Simulation summary

| compound | space group | system | method | result |
|---|---|---|---|---|
| PdSn | P63/mmc | - | N12 | near-Fermi-level density of states (DOS, window half-width ≈ 0.2 eV) 0.493 states/eV per atom; ⟨v$_{F}$⟩ 7.921 10⁵ m/s |
| FeCuAl | P4/nmm, No. 129 | (100)-oriented surface, 7.3-Å-thick slab | SCAN+rVV10 | near-Fermi-level density of states (DOS, window half-width ≈ 0.2 eV) 0.442 states/eV per atom; spin polarisation near the Fermi level -16.80 %; max. atomic spin moment m$_{s}$ 2.984 μ_B |
| PtAg | R$\bar{3}$m, No. 166 | (10$\bar{1}$1)-oriented surface, 9.6-Å-thick slab | TM | near-Fermi-level density of states (DOS, window half-width ≈ 0.2 eV) 0.746 states/eV per atom |
| IrCo$_{2}$ | C2/m, No. 12 | (100)-oriented surface, 8.9-Å-thick slab | TM | near-Fermi-level density of states (DOS, window half-width ≈ 0.2 eV) 1.152 states/eV per atom; spin polarisation near the Fermi level -28.19 %; max. atomic spin moment m$_{s}$ 1.994 μ_B |